Simulation summary

Calculations on zinc-site gallium in Zn2BaP2 (space group I4/mmm, tetragonal) (25% Ga-doped) with DFT-r2SCAN yield an electronic density of states near the Fermi level (within about 0.4 eV) of 0.216 states/eV per atom. Calculations on a neutral rhenium monovacancy (site 2 of 2) in Re2Zr (space group P63/mmc, hexagonal) (periodic cell with 36 atoms) with DFT-PBE yield an electronic density of states near the Fermi level (within about 0.4 eV) of 0.936 states/eV per atom. Calculations on cuprous sulfide (space group I41/amd, tetragonal) (at a (001) biaxial strain of +0.75%) with DFT-PBE yield an electronic density of states near the Fermi level (within about 0.4 eV) of 0.096 states/eV per atom. Calculations on a neutral silicon monovacancy in palladium silicide (space group Pnma, orthorhombic) (periodic cell with 24 atoms) with LAK yield an electronic density of states near the Fermi level (within about 0.4 eV) of 0.266 states/eV per atom. Calculations on a neutral copper monovacancy in TlCu2Te2 (space group I4/mmm, tetragonal) (periodic cell with 25 atoms) with DFT-PBEsol yield an electronic density of states near the Fermi level (within about 0.4 eV) of 0.389 states/eV per atom. With DFT-PBEsol, we obtain for tin (space group P63/mmc, hexagonal) an electronic density of states near the Fermi level (within about 0.4 eV) of 0.101 states/eV per atom. Calculations on Ti2SiGe (space group P21/m, monoclinic) with DFT (LDA) yield an electronic density of states near the Fermi level (within about 0.4 eV) of 0.452 states/eV per atom. With revPBE, we obtain for aluminum-site tin (4-fold site) in a sheet of Al2CuS4 (sublattice concentration 1/8) an electronic density of states near the Fermi level (within about 0.4 eV) of 0.365 states/eV per atom. Calculations on nickel-site copper in Ni2CoSi6 (space group P-3m1, trigonal) (12.5% Cu-doped) with LAK yield an electronic density of states near the Fermi level (within about 0.4 eV) of 0.197 states/eV per atom. Calculations on Ta3B4 (space group Immm) with DFT-PBEsol yield an electronic density of states near the Fermi level (within about 0.4 eV) of 0.270 states/eV per atom. Calculations on a neutral sulfur monovacancy in PtSSe (space group P21/m, monoclinic) (periodic cell with 24 atoms) with rev-vdW-DF2 (remark: doubtful: the average over energy may be far from the value at the Fermi level itself, and can even change the other way) yield an electronic density of states near the Fermi level (within about 0.4 eV) of 0.261 states/eV per atom. Calculations on a neutral vanadium-on-tantalum antisite in VTaC (space group P3m1, trigonal) (periodic cell with 27 atoms) with DFT (LDA) yield an electronic density of states near the Fermi level (within about 0.4 eV) of 0.561 states/eV per atom. With DFT (LDA), we obtain for a neutral hafnium monovacancy in Ta2HfC3 (space group Immm, orthorhombic) (periodic cell with 30 atoms) an electronic density of states near the Fermi level (within about 0.4 eV) of 0.242 states/eV per atom. With DFT-PBEsol, we obtain for CrTi3N4 (space group Pm-3m, cubic) an electronic density of states near the Fermi level (within about 0.4 eV) of 0.411 states/eV per atom, a spin polarization P close to the Fermi level of 0.71 % and a maximum local spin moment of 2.169 μB. With WC, we obtain for a neutral Hf interstitial in Hf2Zr2CN2 (space group R3m) (28-atom cell) an electronic density of states near the Fermi level (within about 0.4 eV) of 0.352 states/eV per atom. With DFT-PBE, we obtain for silicon-site vanadium in CsCl-type SiRu (space group Pm-3m, cubic) (sublattice concentration 1/16) (remark: doubtful) an electronic density of states near the Fermi level (within about 0.4 eV) of 0.262 states/eV per atom, a total spin magnetic moment of the cell of 0.823 μB and a maximum local spin moment of 0.762 μB.